{"formula": "B out-diffusion at the Co/Si-terminated CoSi(100) surface", "case": "initial state: most stable subsurface site down to 2.15 Å, final state: most stable surface site, 1.3 B atoms nm⁻²", "xc": "r2SCAN+rVV10 + harmonic transition-state theory on rescaled rev-vdW-DF2 geometries and vibrations", "remark": "not checked against measurements; the slab may have a lower magnetic state; a host atom moved far off its site; metastable, as a structure with a displaced host atom lies lower", "log₁₀ k (T = 200 °C, k in s⁻¹)": 10.0, "log₁₀ k (T = 300 °C, k in s⁻¹)": 10.5, "log₁₀ k (T = 400 °C, k in s⁻¹)": 10.8}
{"formula": "gas-phase reaction SiI3N(C(CH3)(NCH(CH3)2))(CH(CH3)2) → CH3CH(CH3)NC(CH3)NC(CH3)CH3 + SiHI3", "xc": "transition-state theory on ωB97M(2)//PBE0-D3(BJ) with Lindemann falloff", "remark": "the same calculation in ωB97M-V missed its lab check on main-group rates", "common logarithm of the gas-phase rate coefficient in s⁻¹ at 300 °C, N2 pressure 100 Pa": -6.5}
{"formula": "gas-phase reaction CH3CH(CH3)NHCCH → CH3CHCH2 + CHCNH2", "xc": "transition-state theory on CCSD(T)//PBE0-D3(BJ) with Lindemann falloff", "remark": "the same calculation in ωB97M-V missed its lab check on main-group rates", "common logarithm of the gas-phase rate coefficient in s⁻¹ at 300 °C, N2 pressure 100 Pa": -12.4}
{"formula": "outward nitrogen transport at the (111)-oriented iridium surface", "case": "adsorbate density 10.3 N nm⁻² (6/cell), subsurface-to-surface path of the weakest-bound atom between its lowest-energy sites, initial depth up to 2.15 Å, remaining adsorbates on the surface", "xc": "BEEF-vdW + harmonic transition-state theory on rescaled rev-vdW-DF2 geometries and vibrations", "remark": "not checked against measurements", "log₁₀ k (T = 200 °C, k in s⁻¹)": -5.3, "log₁₀ k (T = 300 °C, k in s⁻¹)": -2.1, "log₁₀ k (T = 400 °C, k in s⁻¹)": 0.2}